DFT results

Calculations on Li2In [I4/mmm] with rev-vdW-DF2 yield a near-Fermi-level density of states (DOS, window half-width ≈ 0.2 eV) of 0.266 states/eV per atom and a mean magnitude of the group velocity on the Fermi surface of 9.803 10⁵ m/s.
Calculations on SrMg3Cu2 [P6/mmm] (on the lattice of SrMg3Ag2) with OFR2 yield a near-Fermi-level density of states (DOS, window half-width ≈ 0.2 eV) of 0.522 states/eV per atom.
With vdW-DF-cx, we obtain for Ti2InB6 (titanium indium boride) [R-3m, no. 166] a near-Fermi-level density of states (DOS, window half-width ≈ 0.2 eV) of 0.210 states/eV per atom.
Calculations on Sc3S2 (scandium sulfide) [R-3m, no. 166] with AM05 yield a near-Fermi-level density of states (DOS, window half-width ≈ 0.2 eV) of 0.966 states/eV per atom.
With r²SCAN, we obtain for Er2BiTe (erbium bismuth telluride) [R-3m, no. 166] (at 4.5 GPa) a near-Fermi-level density of states (DOS, window half-width ≈ 0.2 eV) of 1.816 states/eV per atom, a mean magnitude of the group velocity on the Fermi surface of 1.100 10⁵ m/s, a degree of spin polarisation around E_F of -89.32 % and a largest local spin magnetic moment μ_spin of 2.665 μB.
With HSE06, we obtain for AlZrZn2 [P4/mmm] a near-Fermi-level density of states (DOS, window half-width ≈ 0.2 eV) of 0.413 states/eV per atom and a mean magnitude of the group velocity on the Fermi surface of 6.254 10⁵ m/s.
With HSE12s, we obtain for Ru4CN2O [P2/m, no. 10] a near-Fermi-level density of states (DOS, window half-width ≈ 0.2 eV) of 0.454 states/eV per atom.
With PBEsol, we obtain for VNb intermetallic [Cmmm, no. 65] (on the lattice of TaNb) a near-Fermi-level density of states (DOS, window half-width ≈ 0.2 eV) of 1.998 states/eV per atom and a mean magnitude of the group velocity on the Fermi surface of 3.488 10⁵ m/s.
Calculations on Al3InN2As2 [P3m1, no. 156] (at 20 GPa) with rev-vdW-DF2 yield a near-Fermi-level density of states (DOS, window half-width ≈ 0.2 eV) of 0.096 states/eV per atom.
With optB86b-vdW, we obtain for Ag2Zn [Fmmm] a near-Fermi-level density of states (DOS, window half-width ≈ 0.2 eV) of 0.270 states/eV per atom and a mean magnitude of the group velocity on the Fermi surface of 11.50 10⁵ m/s.
Calculations on LiBC [P-6m2, no. 187] with PBEsol+D3(BJ) yield a near-Fermi-level density of states (DOS, window half-width ≈ 0.2 eV) of 0.051 states/eV per atom.
Calculations on MoSiN2 [P3m1] with PBEsol yield a near-Fermi-level density of states (DOS, window half-width ≈ 0.2 eV) of 0.153 states/eV per atom, a mean magnitude of the group velocity on the Fermi surface of 1.306 10⁵ m/s, a Voigt–Reuss–Hill shear modulus of 119.7 GPa, a Young's modulus (Voigt–Reuss–Hill average) of 313.8 GPa, an elastic tensor component C11 of 423.7 GPa and an elastic tensor component C12 of 259.3 GPa.
Calculations on Pb2Si3 [R-3m] (on the lattice of Sn2Si3) with LDA yield a near-Fermi-level density of states (DOS, window half-width ≈ 0.2 eV) of 0.057 states/eV per atom.
Calculations on MgLu3N [Pm-3m] with r²SCAN (remark: doubtful: the average over energy may be far from the value at the Fermi level itself, and can even change the other way) yield a near-Fermi-level density of states (DOS, window half-width ≈ 0.2 eV) of 0.908 states/eV per atom.
With r²SCAN, we obtain for B2 ZnY [Pm-3m, no. 221] a near-Fermi-level density of states (DOS, window half-width ≈ 0.2 eV) of 0.900 states/eV per atom and a mean magnitude of the group velocity on the Fermi surface of 3.871 10⁵ m/s.
With r²SCAN, we obtain for AlBAsSb [Pmm2, no. 25] a near-Fermi-level density of states (DOS, window half-width ≈ 0.2 eV) of 0.036 states/eV per atom.
Calculations on W3Ru intermetallic [Fm-3m, no. 225] (on the lattice of Nb3Ru) with LDA yield a near-Fermi-level density of states (DOS, window half-width ≈ 0.2 eV) of 1.154 states/eV per atom and a mean magnitude of the group velocity on the Fermi surface of 3.762 10⁵ m/s.
Calculations on ScNb2Ru3 intermetallic [P4/mmm, no. 123] with OFR2 (remark: doubtful) yield a near-Fermi-level density of states (DOS, window half-width ≈ 0.2 eV) of 0.704 states/eV per atom.
With PBEsol, we obtain for BaBe2As2 (barium beryllium arsenide) [I4/mmm, no. 139] (on the lattice of BaBe2P2) a near-Fermi-level density of states (DOS, window half-width ≈ 0.2 eV) of 0.066 states/eV per atom.
With r2SCAN+rVV10, we obtain for CrMn2Pd [Fm-3m] a near-Fermi-level density of states (DOS, window half-width ≈ 0.2 eV) of 0.782 states/eV per atom, a mean magnitude of the group velocity on the Fermi surface of 2.478 10⁵ m/s, a degree of spin polarisation around E_F of -5.42 % and a largest local spin magnetic moment μ_spin of 4.049 μB.
Calculations on Nb2CrMn intermetallic [Fm-3m, no. 225] (on the lattice of Nb2CrRu) with vdW-DF-C09 yield a near-Fermi-level density of states (DOS, window half-width ≈ 0.2 eV) of 0.822 states/eV per atom and a largest local spin magnetic moment μ_spin of 0.000 μB.
With OFR2, we obtain for Zr3Pt2LiZn3 [P-62m] (on the lattice of Zr3Pt2PdZn3) a near-Fermi-level density of states (DOS, window half-width ≈ 0.2 eV) of 0.569 states/eV per atom.
With PBEsol, we obtain for GaCoF6 (gallium cobalt fluoride) [R-3, no. 148] a near-Fermi-level density of states (DOS, window half-width ≈ 0.2 eV) of 0.758 states/eV per atom, a degree of spin polarisation around E_F of -100 %, a Voigt–Reuss–Hill shear modulus of 39.38 GPa, a Young's modulus (Voigt–Reuss–Hill average) of 85.75 GPa, an elastic tensor component C11 of 74.79 GPa and an elastic tensor component C12 of -15.48 GPa.
Calculations on V3In intermetallic [Pm-3n, no. 223] (at 6 GPa) with WC yield a near-Fermi-level density of states (DOS, window half-width ≈ 0.2 eV) of 1.931 states/eV per atom.
Calculations on A15 Ta3Ge [Pm-3n, no. 223] with HSE06 yield a near-Fermi-level density of states (DOS, window half-width ≈ 0.2 eV) of 0.896 states/eV per atom.
Calculations on Sc4PdNi2Cu [R-3m] (+4.5% shear strain between [0001] and [1-100]) with r2SCAN-L yield a near-Fermi-level density of states (DOS, window half-width ≈ 0.2 eV) of 0.681 states/eV per atom.
Calculations on Ba2IrZnN (barium iridium zinc nitride) [P4/mmm, no. 123] (+2% uniaxial strain along [110], other dimensions held) with rev-vdW-DF2 yield a near-Fermi-level density of states (DOS, window half-width ≈ 0.2 eV) of 0.506 states/eV per atom, a strain-induced change in total energy of 2.032 meV/atom and a uniaxial normal stress (compression negative) of 1.258 GPa.
With rVV10, we obtain for VMoS3Te [P3m1, no. 156] a near-Fermi-level density of states (DOS, window half-width ≈ 0.2 eV) of 0.266 states/eV per atom, a degree of spin polarisation around E_F of -56.09 %, a Voigt–Reuss–Hill shear modulus of 26.08 GPa, a Young's modulus (Voigt–Reuss–Hill average) of 66.62 GPa, an elastic tensor component C11 of 156.2 GPa and an elastic tensor component C12 of 49.47 GPa.
Calculations on PtTe (platinum telluride) [R-3m, no. 166] (-0.8% biaxial strain in the (0001) plane) with OFR2 yield a near-Fermi-level density of states (DOS, window half-width ≈ 0.2 eV) of 0.467 states/eV per atom and a mean magnitude of the group velocity on the Fermi surface of 7.847 10⁵ m/s.
With r²SCAN, we obtain for Ta3Pt [Pm-3n] a near-Fermi-level density of states (DOS, window half-width ≈ 0.2 eV) of 1.116 states/eV per atom.
Calculations on Ag4SnSb [C2/m] with OFR2 (remark: doubtful: the cells may differ in a second way, such as a distortion that only some of them made, so their differences needn't come from the stated change) yield a near-Fermi-level density of states (DOS, window half-width ≈ 0.2 eV) of 0.254 states/eV per atom.
Calculations on Ti2TaW5 intermetallic [C2/m, no. 12] with PBEsol yield a near-Fermi-level density of states (DOS, window half-width ≈ 0.2 eV) of 0.946 states/eV per atom.